Within PBEsol, barium zincate in P3_121 (+2% [0001] uniaxial strain, lateral dimensions fixed) is found to have an average electron effective mass of 0.37 m₀. Within r2SCAN, OsRhPtNi in Pmmm (+1.2% isotropic strain within the (010) plane) is found to have a lattice parameter a of 3.791 Å, a lattice parameter b of 3.740 Å, a length of lattice vector c of 3.854 Å, a calculated density of 16.62 g cm⁻³, an average nearest-neighbor distance of 2.663 Å and a shortest Ni–neighbor distance in the first coordination shell of 2.663 Å. Within MACE-MPA-0 (machine-learned potential), In2CuMnS4 in Amm2 is found to have a heat of formation of -0.47 eV/atom. MgZr3O in Cmcm was studied in PBEsol, where its wavenumber of the lowest-lying optical phonon at the Brillouin zone centre (negative if imaginary) equals 96.20 cm-1.